Task: estimate the HSE06 hybrid DFT result for the monoclinic C5 Ta4 W1(100) surface (space group C2/m) (4.5 Å thin film).
Answer: computed band gap 0.00 eV